Calculated properties

We ran DFT (r2SCAN) on TcAlN₂ in C2, #5 and found that its maximum local magnetic moment is 0.76 μB, its magnetic polarization J is 0.00 T, its spin polarization ratio at the Fermi energy (absolute value) is 0.00 % and its magnetic energy difference ΔE = E_other − EFM (lowest-energy other order) is -34.1 meV per magnetic atom.

When MoMn₃CoN₅ in P6₃mc, #186 is calculated with DFT (r2SCAN), the formation energy is -0.44 eV atom⁻¹.

When CuSi2N3 in Cmc21 is calculated with hybrid DFT (HSE06), the computed band gap is 3.48 eV.

We ran r2SCAN+U on Fe₁₄Ca₄O₂₅ in R32, #155 and found that its V/N is 11.6 Å3/atom.

When MoTi₃N₄ in Pm3̄m, #221 is calculated with DFT (r2SCAN), the formation energy is -1.50 eV atom⁻¹.

We ran r2SCAN+rVV10 on In₄Mg₄SiTe₁₂ in C2, #5 and found that its elastic shear modulus is 13 GPa and its Young's modulus E is 34 GPa.

We ran DFT (r2SCAN) on Be₃ZnSe₄ (230) in Pmn2₁, #31 and found that its E_vac − E_VBM is 6.23 eV.

When BaTh2W6Si6C3 in P4/mmm is calculated with DFT (r2SCAN), the incompressibility is 183 GPa.

We ran DFT (r2SCAN) on Th₂BaS₄ (130) in Cmcm, #63 and found that its E_surf is 0.64 J/m2.

We ran r2SCAN+rVV10 on AlTbCaTe₄ in Pnma, #62 (remark: 4f moments left out) and found that its magnetic moment per atom is 0.00 μB per atom.

When a hydrogen interstitial in GaCo₇HfLu₃ in R3m, #160 is calculated with DFT (r2SCAN), the H binding energy (one added atom) is 0.15 eV, the partial atomic volume of a single added H atom is 5.2 Å³, the change in the cell's net magnetic moment due to a single hydrogen interstitial is 0.83 μB and the loss of net moment upon insertion of a single hydrogen atom is -0.83 μB.

When Mo₇Hf (131̄) in C2/m, #12 is calculated with DFT (r2SCAN), the E_surf is 3.04 J/m2.

When YSiO in R3̄m, #166 is calculated with DFT-PBEsol, the volumetric mass density is 4.40 g cm⁻³ and the E_hull (compound itself excluded from the hull) is 73 meV per atom.

We ran DFT (r2SCAN) on GaSc₄S₅ in R3̄m, #166 and found that its V/N is 18.9 Å3/atom.

When Pt₁₇HgS₃₆ in P3̄m1, #164 is calculated with HSE06+D3, the volumetric mass density is 8.53 g cm⁻³ and the E_hull (compound itself excluded from the hull) is 41 meV per atom.

When CsRuC₃N₃ in Fm3̄m, #225 (NSP calculation) is calculated with DFT (r2SCAN), the computed band gap is 3.30 eV.

We ran DD-RSH-CAM on Mg₅Cs₆As₄S₂ in Ibam, #72 and found that its computed DD-RSH-CAM band gap is 2.89 eV.

When DySbTe in P4/nmm, #129 (face: (0 0 1)) is calculated with DFT (r2SCAN), the {001} Wulff area fraction is 36 %.

We ran hybrid DFT (HSE06) on Sr₄Sb₆O₁₉ in I4₁/amd, #141 and found that its computed band gap is 2.91 eV.

We ran r2SCAN+rVV10 on Sc₃AsS₃ in Pm3̄m, #221 and found that its V/N is 20.5 Å3/atom.

When Cd₂(C₄H₃O₂N₂)₂(C₂O₄)·2H₂O in P2₁/c, #14 is calculated with r2SCAN+rVV10, the formation energy is -0.72 eV atom⁻¹.

When pyrochlore Ru₄Pb₄O₁₃ is calculated with DFT (r2SCAN), the E_hull (compound itself excluded from the hull) is -39 meV per atom and the D(EF) is 0.27 per eV per atom.

We ran r2SCAN+rVV10 on wurtzite aluminum phosphide and found that its formation energy is -0.72 eV atom⁻¹. In experiments on AlP (F-43m), the formation enthalpy is -0.8628 eV/atom (single crystal, 298 K).

We ran DFT (r2SCAN) on AcBaSiO₃N (101) in Pnma, #62 and found that its E_surf is 0.85 J/m2.

We ran DFT (r2SCAN) on TaAlCaSrO₆ in R3, #146 and found that its formation energy is -3.35 eV atom⁻¹.

When Sc5Mg2Hf2Ga4B16 in P-6m2 is calculated with a learned potential, on slabs that it relaxed and DFT didn't, the average surface energy of the equilibrium crystal shape from slabs relaxed with a machine-learned potential rather than DFT is 1.38 J/m2, the surface area share of the dominant form in the equilibrium morphology (slabs relaxed by ML potential, not DFT) is 60 %, the equilibrium morphology flatness from MLFF-optimised slabs without DFT re-optimisation is 3.64, the equilibrium morphology elongation (slabs optimised with an ML potential, not with DFT) is 1 and the Wulff particle sphericity Ψ (surface slabs relaxed by a machine-learning force field, not DFT) is 0.72.

We ran r2SCAN+U on Li₂CuO₂ (lithium cuprate) in Immm, #71 and found that its volumetric mass density is 3.74 g cm⁻³ and its E_hull (compound itself excluded from the hull) is -48 meV per atom. In the lab, it shows a density of 3.68 g/cm³ (single crystal, X-ray diffraction).

When tetragonal scheelite bismuth vanadate is calculated with DFT (r2SCAN), the volumetric mass density is 7.05 g cm⁻³, the E_hull (compound itself excluded from the hull) is -66 meV per atom and the crystal binding energy relative to isolated atoms is 5.15 eV atom⁻¹. As measured, BiVO4 (pucherite, Pbcn) has a density of 6.69 g/cm³.

When Fe2PdCu in P4mm is calculated with DFT (r2SCAN), the volumetric mass density is 9.19 g cm⁻³, the E_hull (compound itself excluded from the hull) is 69 meV per atom, the crystal binding energy relative to isolated atoms is 4.35 eV atom⁻¹ and the D(EF) is 0.93 per eV per atom.

When Al₂La₈Ba₂Sb₂O₃ in P4/mmm, #123 is calculated with r2SCAN+rVV10, the V/N is 28.1 Å3/atom.

We ran DFT (r2SCAN) on ZnMgSe₂ (100) in P4̄m2, #115 and found that its E_surf is 0.48 J/m2.

When the (121) surface of SrRhO3 in Pnma is calculated with DFT (r2SCAN), the E_surf is 1.27 J/m2.